Calculated properties

Crystal; Case; Method; Remark; E_seg relative to a bulk CuAl₂ interstitial site (negative = bound) [eV]
interstitial O at the coincidence heterointerface joining Al-terminated θ-phase CuAl₂(001) to Ta-terminated WC-structured TaN(0001); most stable interstitial site, one solute atom per 1.08 nm², matched at 3:15 surface cells, rotated by 15°, TaN strained by 0.1% and -3.7%; DFT (r2SCAN); "not checked against measurements; an idealized interface, with no sites tried inside the TaN"; -0.76